Computed values

formula; symmetry; system; functional; remark; valence band maximum below the vacuum level [eV]
cubic RhPSe; P213, no. 198; (001) slab, 11.6 Å film; HSE; -; 5.46
monoclinic AgBS2; P21, no. 4; (001) slab, 14.2 Å film; GGA-PBEsol; -; 5.46
orthorhombic Lu2ZrO5; Cmcm, no. 63; (001) slab, 10.7 Å film; HISS+SOC; -; 6.10
K2CdGeSe4; -; thin film exposing the (100) face, about 8 Å thick (on the ordered crystal's own axes), with S for the outermost Se; HSE; -; 6.24
tetragonal SrPbSe2; P4/mmm, no. 123; (110) slab, 9.2 Å film; r²SCAN; -; 4.40
B2NP; Pmn21; (100) surface, 10.0 Å film; HSE; -; 5.82
orthorhombic Sr2HfS4; Pbam, no. 55; (100) slab, 10.9 Å film; r²SCAN; -; 5.30
tetragonal ordered Sc0.75In0.25N; I4/mmm, no. 139; (100) slab, 4.5 Å film; HSE; -; 4.47
trigonal Y3ScC2Se2; P3m1, no. 156; (11-20) slab, 9.1 Å film; r²SCAN; -; 3.86
monoclinic LaCu2F6; C2/m, no. 12; (110) slab, 3.7 Å film; WC; -; 5.45
trigonal CeTi2O6; P-31m, no. 162; (11-20) slab, 5.1 Å film; HSE12; -; 8.21
Na2CuF4; P21/c; (010) surface, 9.2 Å film; LDA; -; 5.48
monoclinic ordered Mg0.5Cd0.5Se0.5Te0.5; Cc, no. 9; (010) slab, 4.4 Å film; r2SCAN+D3(BJ)-ATM; -; 6.10
Ca2CuFeO3Se; P4/nmm; (100) surface, 7.6 Å film; HSE; -; 3.52
ScBiO3; P21/c; (010) surface, 11.1 Å film; HSE; -; 6.24
RhPoBr; -; neutral Po vacancy in a sheet, 36-atom cell; HISS; doubtful; 5.42
CuNb2O6; -; thin film exposing the (100) face, about 11 Å thick (on the ordered crystal's own axes); N12; not the ground state; 5.81
orthorhombic AuHS; Aem2, no. 39; 2D sheet, 2 layers; r²SCAN; -; 5.00
tetragonal SrGaAlS4; P4/nbm, no. 125; (101) slab, 9.2 Å film; GGA-PBEsol; -; 6.01
rhombohedral Al3B2As5; R3m, no. 160; (11-20) slab, 5.6 Å film; GGA-PBEsol; doubtful: the cell isn't fully relaxed; 4.47
CaPtP; Pmc21; (110) surface, 7.7 Å film; rev-vdW-DF2; -; 3.64
monoclinic ordered In0.5Ga0.5As0.75Sb0.25; Cm, no. 8; (010) slab, 10.6 Å film; GGA-PBEsol; -; 4.78
Bi3SbS6; -; thin film exposing the (110) face, about 8 Å thick (on the ordered crystal's own axes); HSEsol; -; 5.55
tetragonal Rb2PdH2; I4/mmm, no. 139; (110) slab, 9.0 Å film; LDA; -; 3.50